DFT results

Calculations on the (11-20) surface of InBiTe2 [R-3m] (9.0 Å film) with LDA yield a conduction band minimum below the vacuum level of 4.16 eV.